Relaxed structures from a DFT study of Rh on Al's site at the 1/2⟨110⟩ 60° dislocation in Al (Fm-3m)

They can include metastable forms and reference structures, such as a clean host or a free molecule. Learned potentials proposed many of the starting structures, and made any amorphous part.

The defect in the dipole's cell (Al629Rh), relaxed in PBEsol with the first 429 atoms held:
630
Lattice="43.3893 0 -0.7098 1.2841 27.7781 0.7352 0 0 8.5178" pbc="T T T"
Al 42.283 10.453 -0.291
Al 39.009 12.646 -0.262
Al 24.313 5.518 -0.17
Al 40.767 8.048 -0.192
Al 37.442 10.248 -0.186
Al 34.174 12.468 -0.155
Al 36.067 0.99 -0.058
Al 32.639 3.179 -0.118
Al 37.671 3.33 -0.068
Al 29.294 5.449 -0.14
Al 34.268 5.519 -0.109
Al 39.254 5.678 -0.104
Al 26.018 7.792 -0.125
Al 30.944 7.769 -0.119
Al 21.109 7.94 -0.125
Al 35.867 7.873 -0.133
Al 27.684 10.086 -0.096
Al 32.569 10.109 -0.125
Al 22.811 10.21 -0.08
Al 41.154 1.187 -0.003
Al 42.734 3.523 -0.03
Al 2.209 8.272 0.344
Al 3.698 10.674 0.251
Al 0.896 5.864 0.652
Al 2.873 1.386 0.794
Al 4.491 3.717 0.83
Al 39.265 24.295 0.781
Al 44.328 24.488 0.819
Al 40.845 26.63 0.753
Al 41.233 19.77 0.943
Al 42.745 22.14 0.854
Al 8.019 1.49 0.991
Al 42.991 15.171 1.014
Al 39.718 17.365 1.043
Al 13.153 1.408 1.09
Al 9.747 3.768 1.118
Al 6.125 5.994 1.135
Al 41.42 12.756 1.096
Al 38.171 14.949 1.142
Al 14.944 3.61 1.175
Al 21.814 5.596 1.242
Al 43.195 8.152 1.166
Al 39.868 10.345 1.187
Al 36.594 12.546 1.214
Al 35.153 3.246 1.332
Al 26.805 5.466 1.262
Al 31.78 5.468 1.298
Al 36.758 5.592 1.316
Al 16.768 5.804 1.251
Al 41.759 5.77 1.322
Al 11.492 6.012 1.274
Al 28.48 7.762 1.299
Al 33.406 7.808 1.298
Al 23.559 7.853 1.292
Al 18.676 8.045 1.302
Al 38.322 7.954 1.264
Al 13.914 8.303 1.338
Al 25.244 10.131 1.331
Al 30.127 10.079 1.312
Al 35.008 10.167 1.269
Al 38.609 1.086 1.392
Al 40.196 3.424 1.367
Al 9.278 8.399 1.398
Al 20.391 10.314 1.353
Al 15.6 10.571 1.396
Al 17.28 12.84 1.433
Al 10.841 10.766 1.463
Al 12.485 13.056 1.479
Al 14.131 15.335 1.505
Al 9.285 15.421 1.545
Al 15.8 17.611 1.541
Al 2.543 26.828 1.519
Al 4.59 8.361 1.597
Al 6.091 10.733 1.584
Al 7.673 13.087 1.55
Al 4.438 15.35 1.617
Al 1.169 17.57 1.647
Al 6.042 17.709 1.586
Al 10.927 17.733 1.557
Al 2.744 19.945 1.594
Al 12.593 20.028 1.586
Al 7.667 20.05 1.58
Al 4.342 22.299 1.57
Al 14.298 22.302 1.631
Al 9.317 22.37 1.6
Al 5.97 24.639 1.578
Al 7.621 26.969 1.622
Al 2.851 12.971 1.67
Al 10.992 24.67 1.651
Al 12.698 26.944 1.728
Al 1.298 10.569 1.763
Al 1.9 3.621 2.147
Al 38.295 26.529 2.14
Al 0.314 1.288 2.159
Al 3.465 5.945 2.217
Al 41.802 24.394 2.223
Al 43.389 26.731 2.198
Al 5.437 1.463 2.298
Al 43.678 19.864 2.326
Al 40.24 22.048 2.268
Al 7.12 3.751 2.441
Al 43.83 12.869 2.449
Al 42.132 17.473 2.403
Al 38.805 19.665 2.425
Al 15.714 1.298 2.523
Al 10.59 1.477 2.476
Al 42.283 10.453 2.548
Al 40.58 15.061 2.495
Al 37.313 17.248 2.538
Al 17.508 3.488 2.596
Al 12.357 3.721 2.583
Al 40.767 8.048 2.648
Al 39.009 12.646 2.577
Al 35.76 14.847 2.631
Al 32.639 3.179 2.722
Al 29.294 5.449 2.7
Al 24.312 5.518 2.669
Al 34.268 5.519 2.73
Al 19.304 5.694 2.663
Al 39.254 5.678 2.736
Al 14.176 5.92 2.684
Al 8.78 6.023 2.666
Al 26.018 7.792 2.714
Al 30.943 7.769 2.72
Al 21.109 7.94 2.714
Al 35.867 7.873 2.706
Al 16.274 8.166 2.736
Al 27.684 10.086 2.743
Al 32.569 10.109 2.714
Al 37.442 10.248 2.653
Al 34.174 12.468 2.684
Al 36.067 0.99 2.781
Al 41.154 1.187 2.837
Al 37.671 3.33 2.771
Al 42.734 3.523 2.809
Al 11.592 8.408 2.785
Al 22.811 10.21 2.76
Al 17.988 10.436 2.791
Al 13.221 10.698 2.846
Al 19.672 12.708 2.832
Al 6.946 8.365 2.88
Al 8.466 10.761 2.934
Al 14.886 12.964 2.875
Al 10.078 13.096 2.929
Al 16.541 15.235 2.907
Al 11.711 15.399 2.942
Al 5.264 13.044 3.023
Al 6.861 15.402 2.995
Al 3.602 17.651 3.031
Al 8.484 17.739 2.988
Al 13.367 17.689 2.969
Al 5.204 20.01 3.003
Al 15.051 19.967 3.008
Al 10.131 20.057 3.002
Al 1.852 22.226 2.984
Al 6.83 22.35 3.002
Al 11.806 22.353 3.037
Al 3.457 24.572 2.968
Al 8.481 24.676 3.034
Al 5.082 26.911 2.983
Al 3.698 10.674 3.091
Al 2.017 15.271 3.087
Al 13.506 24.626 3.097
Al 10.161 26.978 3.105
Al 2.209 8.272 3.184
Al 15.237 26.868 3.173
Al 0.896 5.864 3.491
Al 2.873 1.386 3.633
Al 39.265 24.295 3.62
Al 40.845 26.63 3.592
Al 4.491 3.717 3.669
Al 42.745 22.14 3.694
Al 44.328 24.488 3.658
Al 8.019 1.49 3.83
Al 41.233 19.77 3.782
Al 13.153 1.408 3.929
Al 41.42 12.756 3.935
Al 42.991 15.171 3.853
Al 39.718 17.365 3.882
Al 14.944 3.61 4.014
Al 9.747 3.768 3.958
Al 6.125 5.994 3.974
Al 43.195 8.152 4.005
Al 39.868 10.345 4.027
Al 38.171 14.949 3.981
Al 26.805 5.466 4.102
Al 31.78 5.468 4.137
Al 21.814 5.596 4.082
Al 16.768 5.804 4.09
Al 11.492 6.012 4.114
Al 28.48 7.762 4.138
Al 33.406 7.808 4.137
Al 23.559 7.853 4.131
Al 18.676 8.045 4.142
Al 38.322 7.954 4.104
Al 35.008 10.167 4.108
Al 36.594 12.546 4.053
Al 38.609 1.086 4.231
Al 35.153 3.246 4.171
Al 40.196 3.424 4.206
Al 36.758 5.592 4.155
Al 41.759 5.77 4.161
Al 13.914 8.303 4.177
Al 9.278 8.399 4.238
Al 25.244 10.131 4.17
Al 30.127 10.079 4.152
Al 20.391 10.314 4.192
Al 15.6 10.571 4.235
Al 10.841 10.766 4.302
Al 17.28 12.84 4.272
Al 12.485 13.056 4.318
Al 14.131 15.335 4.344
Al 4.59 8.361 4.436
Al 6.091 10.733 4.423
Al 7.673 13.087 4.389
Al 9.285 15.421 4.384
Al 15.8 17.611 4.38
Al 6.042 17.709 4.425
Al 10.927 17.733 4.397
Al 2.744 19.945 4.433
Al 12.593 20.028 4.425
Al 7.667 20.05 4.419
Al 4.342 22.299 4.409
Al 9.317 22.37 4.44
Al 5.97 24.639 4.417
Al 2.543 26.828 4.358
Al 2.851 12.971 4.509
Al 4.438 15.35 4.456
Al 1.169 17.57 4.487
Al 14.298 22.302 4.47
Al 10.992 24.67 4.49
Al 7.621 26.969 4.461
Al 1.298 10.569 4.602
Al 12.698 26.944 4.567
Al 0.314 1.288 4.998
Al 1.9 3.621 4.986
Al 38.295 26.529 4.98
Al 43.389 26.731 5.037
Al 5.437 1.463 5.137
Al 3.465 5.945 5.056
Al 40.24 22.048 5.107
Al 41.802 24.394 5.062
Al 42.132 17.473 5.243
Al 43.678 19.864 5.165
Al 10.59 1.477 5.316
Al 7.12 3.751 5.281
Al 43.83 12.869 5.289
Al 40.58 15.061 5.334
Al 38.805 19.665 5.265
Al 15.714 1.298 5.362
Al 17.508 3.488 5.436
Al 12.357 3.721 5.422
Al 42.283 10.453 5.387
Al 39.009 12.646 5.417
Al 37.313 17.248 5.377
Al 29.294 5.449 5.539
Al 24.312 5.518 5.508
Al 19.304 5.694 5.502
Al 14.176 5.92 5.523
Al 8.78 6.023 5.506
Al 35.867 7.873 5.545
Al 40.767 8.048 5.487
Al 37.442 10.248 5.493
Al 34.174 12.468 5.523
Al 35.76 14.847 5.471
Al 36.067 0.99 5.62
Al 32.639 3.179 5.561
Al 37.671 3.33 5.61
Al 42.734 3.523 5.648
Al 34.268 5.519 5.57
Al 39.254 5.678 5.575
Al 26.018 7.792 5.553
Al 30.944 7.769 5.56
Al 21.109 7.94 5.553
Al 16.274 8.166 5.576
Al 11.592 8.408 5.624
Al 27.684 10.086 5.582
Al 32.569 10.109 5.554
Al 22.811 10.21 5.599
Al 17.988 10.436 5.63
Al 41.154 1.187 5.676
Al 6.946 8.365 5.72
Al 13.221 10.698 5.685
Al 19.672 12.708 5.671
Al 14.886 12.964 5.714
Al 16.541 15.235 5.746
Al 8.466 10.761 5.773
Al 10.078 13.096 5.768
Al 6.861 15.402 5.835
Al 11.711 15.399 5.781
Al 8.484 17.739 5.827
Al 13.367 17.689 5.809
Al 5.204 20.01 5.842
Al 15.051 19.967 5.847
Al 10.131 20.057 5.841
Al 1.852 22.226 5.823
Al 6.83 22.35 5.841
Al 3.457 24.572 5.807
Al 5.082 26.911 5.823
Al 3.698 10.674 5.93
Al 5.264 13.044 5.863
Al 2.017 15.271 5.926
Al 3.602 17.651 5.871
Al 11.806 22.353 5.877
Al 13.506 24.626 5.936
Al 8.481 24.676 5.873
Al 10.161 26.978 5.945
Al 2.209 8.272 6.023
Al 15.237 26.868 6.012
Al 0.896 5.864 6.33
Al 40.845 26.63 6.432
Al 2.873 1.386 6.472
Al 4.491 3.717 6.508
Al 42.745 22.14 6.533
Al 39.265 24.295 6.459
Al 44.328 24.488 6.497
Al 41.233 19.77 6.622
Al 8.019 1.49 6.669
Al 42.991 15.171 6.692
Al 39.718 17.365 6.722
Al 13.153 1.408 6.769
Al 9.747 3.768 6.797
Al 6.125 5.994 6.814
Al 43.195 8.152 6.845
Al 41.42 12.756 6.775
Al 38.171 14.949 6.82
Al 14.944 3.61 6.853
Al 26.805 5.466 6.941
Al 21.814 5.596 6.921
Al 16.768 5.804 6.929
Al 38.322 7.954 6.943
Al 35.008 10.167 6.948
Al 39.868 10.345 6.866
Al 36.594 12.546 6.893
Al 35.153 3.246 7.01
Al 40.196 3.424 7.046
Al 31.78 5.468 6.976
Al 36.758 5.592 6.995
Al 41.759 5.77 7
Al 11.493 6.012 6.953
Al 28.48 7.762 6.977
Al 33.406 7.808 6.976
Al 23.559 7.853 6.971
Al 18.676 8.045 6.981
Al 13.914 8.303 7.016
Al 25.244 10.131 7.01
Al 30.127 10.079 6.991
Al 20.391 10.314 7.032
Al 38.609 1.086 7.071
Al 9.278 8.399 7.077
Al 15.6 10.571 7.074
Al 10.841 10.766 7.142
Al 17.28 12.84 7.112
Al 7.673 13.087 7.228
Al 12.485 13.056 7.157
Al 14.131 15.335 7.183
Al 9.285 15.421 7.223
Al 15.8 17.611 7.219
Al 10.927 17.733 7.236
Al 4.342 22.299 7.248
Al 2.543 26.828 7.197
Al 4.59 8.361 7.275
Al 6.091 10.733 7.262
Al 2.851 12.971 7.348
Al 4.438 15.35 7.295
Al 1.169 17.57 7.326
Al 6.042 17.709 7.265
Al 2.744 19.945 7.273
Al 12.593 20.028 7.264
Al 7.667 20.05 7.258
Al 14.298 22.302 7.31
Al 9.317 22.37 7.279
Al 5.97 24.639 7.256
Al 10.992 24.67 7.33
Al 7.621 26.969 7.301
Al 1.298 10.569 7.442
Al 12.698 26.944 7.406
Al 0.314 1.288 7.838
Al 1.9 3.621 7.826
Al 38.295 26.529 7.819
Al 3.465 5.945 7.895
Al 40.24 22.048 7.947
Al 41.802 24.394 7.901
Al 43.389 26.731 7.876
Al 5.437 1.463 7.977
Al 43.678 19.864 8.005
Al 7.12 3.751 8.12
Al 43.83 12.869 8.128
Al 42.132 17.473 8.082
Al 38.805 19.665 8.104
Al 15.714 1.298 8.202
Al 10.59 1.477 8.155
Al 40.58 15.061 8.174
Al 37.313 17.248 8.217
Al 17.508 3.488 8.275
Al 12.357 3.721 8.262
Al 19.304 5.694 8.341
Al 8.78 6.023 8.345
Al 35.76 14.847 8.31
Al 14.176 5.92 8.362
Al 16.274 8.166 8.415
Al 11.592 8.408 8.464
Al 17.988 10.436 8.47
Al 13.221 10.698 8.524
Al 19.672 12.708 8.511
Al 6.946 8.365 8.559
Al 8.466 10.761 8.613
Al 14.886 12.964 8.553
Al 10.078 13.096 8.607
Al 16.541 15.235 8.586
Al 11.711 15.399 8.621
Al 13.367 17.689 8.648
Al 3.457 24.572 8.647
Al 5.264 13.044 8.702
Al 6.861 15.402 8.674
Al 3.602 17.651 8.71
Al 8.484 17.739 8.667
Al 5.204 20.01 8.681
Al 15.051 19.967 8.687
Al 10.131 20.057 8.68
Al 1.852 22.226 8.663
Al 6.83 22.35 8.681
Al 11.806 22.353 8.716
Al 8.481 24.676 8.713
Al 5.082 26.911 8.662
Al 2.017 15.271 8.766
Al 13.506 24.626 8.776
Al 10.161 26.978 8.784
Al 15.237 26.868 8.852
Al 25.91 0.825 -0.27
Al 20.822 1.065 -0.309
Al 30.96 0.822 -0.161
Al 27.613 3.138 -0.189
Al 22.589 3.271 -0.235
Al 29.321 12.403 -0.083
Al 30.935 14.729 -0.087
Al 24.485 12.494 -0.043
Al 26.132 14.799 -0.016
Al 29.395 19.389 0.061
Al 24.724 19.583 0.135
Rh 26.44 21.82 0.191
Al 32.576 21.812 0.35
Al 28.536 23.664 0.296
Al 23.541 24.252 0.286
Al 25.416 26.391 0.359
Al 30.528 26.251 0.474
Al 34.158 24.111 0.633
Al 35.744 26.44 0.667
Al 37.72 21.955 0.811
Al 23.374 0.946 1.122
Al 18.268 1.184 1.108
Al 36.409 19.545 1.114
Al 28.426 0.807 1.19
Al 25.111 3.182 1.201
Al 20.054 3.376 1.178
Al 34.92 17.137 1.211
Al 33.526 0.912 1.316
Al 30.12 3.13 1.265
Al 31.748 12.415 1.306
Al 33.348 14.767 1.278
Al 26.898 12.429 1.358
Al 22.076 12.596 1.394
Al 28.527 14.741 1.373
Al 23.742 14.88 1.43
Al 30.156 17.046 1.37
Al 31.706 19.42 1.411
Al 18.945 15.116 1.469
Al 25.414 17.202 1.458
Al 20.626 17.393 1.514
Al 27.054 19.562 1.479
Al 22.358 19.676 1.568
Al 17.499 19.877 1.585
Al 29.999 21.764 1.618
Al 24.322 21.901 1.638
Al 19.286 22.125 1.639
Al 26.102 24.061 1.668
Al 21.055 24.349 1.713
Al 16.02 24.549 1.695
Al 27.981 26.238 1.786
Al 22.862 26.538 1.785
Al 17.775 26.765 1.768
Al 31.564 24.072 1.877
Al 33.186 26.365 2.008
Al 35.16 21.871 2.094
Al 36.714 24.199 2.157
Al 20.824 1.065 2.534
Al 25.912 0.844 2.565
Al 27.616 3.136 2.648
Al 22.591 3.27 2.605
Al 30.982 0.845 2.681
Al 32.529 17.072 2.72
Al 34.036 19.448 2.701
Al 29.32 12.406 2.758
Al 24.483 12.496 2.798
Al 30.934 14.729 2.755
Al 26.132 14.79 2.819
Al 27.771 17.113 2.834
Al 27.198 21.877 2.84
Al 21.34 14.987 2.869
Al 23.02 17.262 2.912
Al 29.337 19.436 2.892
Al 18.22 17.503 2.95
Al 24.702 19.509 2.982
Al 19.929 19.773 2.997
Al 21.793 22.026 3.065
Al 16.788 22.223 3.057
Al 28.927 24.032 3.131
Al 23.645 24.197 3.128
Al 18.539 24.45 3.124
Al 32.516 21.812 3.201
Al 25.442 26.393 3.21
Al 20.321 26.655 3.192
Al 30.594 26.31 3.304
Al 34.128 24.102 3.477
Al 35.736 26.435 3.507
Al 37.718 21.955 3.65
Al 18.269 1.184 3.947
Al 28.439 0.816 4.032
Al 23.378 0.945 3.963
Al 25.113 3.177 4.042
Al 20.052 3.378 4.016
Al 34.917 17.138 4.049
Al 36.41 19.545 3.953
Al 30.124 3.137 4.107
Al 31.747 12.415 4.146
Al 33.348 14.768 4.117
Al 33.525 0.907 4.158
Al 26.899 12.433 4.2
Al 22.074 12.59 4.233
Al 28.527 14.749 4.212
Al 30.147 17.062 4.203
Al 23.739 14.879 4.269
Al 18.943 15.112 4.308
Al 25.414 17.158 4.306
Al 31.67 19.437 4.25
Al 20.631 17.391 4.355
Al 27.026 19.588 4.373
Al 22.334 19.665 4.41
Al 17.501 19.878 4.427
Al 29.82 21.777 4.466
Al 24.501 21.89 4.451
Al 19.281 22.127 4.478
Al 26.305 24.049 4.521
Al 21.078 24.346 4.543
Al 16.019 24.55 4.534
Al 28.021 26.302 4.645
Al 22.886 26.527 4.616
Al 17.776 26.765 4.606
Al 31.499 24.046 4.718
Al 33.169 26.35 4.85
Al 35.16 21.872 4.93
Al 36.713 24.2 4.996
Al 25.919 0.831 5.419
Al 20.825 1.067 5.365
Al 22.59 3.27 5.444
Al 30.98 0.84 5.521
Al 27.616 3.135 5.49
Al 34.031 19.451 5.532
Al 29.319 12.406 5.596
Al 24.483 12.494 5.636
Al 30.934 14.731 5.59
Al 32.525 17.075 5.556
Al 26.133 14.784 5.666
Al 21.339 14.987 5.709
Al 27.773 17.107 5.675
Al 23.02 17.26 5.758
Al 18.22 17.504 5.788
Al 29.335 19.423 5.75
Al 24.698 19.511 5.802
Al 19.93 19.775 5.842
Al 21.794 22.026 5.878
Al 16.787 22.223 5.899
Al 23.643 24.208 5.947
Al 32.506 21.812 6.026
Al 27.141 21.896 6.04
Al 28.907 24.025 6.005
Al 18.542 24.449 5.958
Al 25.452 26.392 6.039
Al 20.318 26.657 6.028
Al 30.584 26.302 6.156
Al 34.112 24.097 6.319
Al 35.729 26.431 6.348
Al 37.724 21.953 6.489
Al 23.377 0.944 6.799
Al 18.267 1.185 6.785
Al 36.409 19.543 6.789
Al 28.431 0.806 6.874
Al 30.121 3.13 6.947
Al 25.112 3.18 6.883
Al 20.055 3.375 6.856
Al 34.918 17.136 6.887
Al 33.519 0.906 6.999
Al 26.899 12.428 7.039
Al 31.748 12.414 6.985
Al 33.347 14.768 6.956
Al 30.152 17.05 7.045
Al 22.077 12.595 7.073
Al 28.528 14.741 7.053
Al 23.742 14.876 7.108
Al 18.946 15.116 7.149
Al 31.699 19.416 7.079
Al 25.416 17.19 7.151
Al 20.627 17.392 7.194
Al 27.047 19.555 7.258
Al 22.357 19.676 7.252
Al 17.499 19.877 7.267
Al 29.922 21.745 7.309
Al 24.32 21.91 7.271
Al 19.285 22.124 7.317
Al 26.125 24.07 7.398
Al 21.054 24.35 7.375
Al 16.02 24.549 7.373
Al 22.858 26.545 7.446
Al 17.775 26.765 7.445
Al 28.008 26.219 7.514
Al 31.489 24.045 7.578
Al 33.164 26.349 7.691
Al 35.175 21.867 7.764
Al 36.717 24.2 7.83
Al 32.532 17.066 8.398
Al 34.043 19.439 8.37
Al 21.342 14.993 8.549
Al 27.775 17.11 8.519
Al 23.021 17.268 8.591
Al 18.22 17.508 8.628
Al 19.948 19.781 8.679
Al 21.813 22.036 8.731
Al 16.785 22.224 8.738
Al 18.541 24.449 8.801
Al 20.309 26.661 8.869
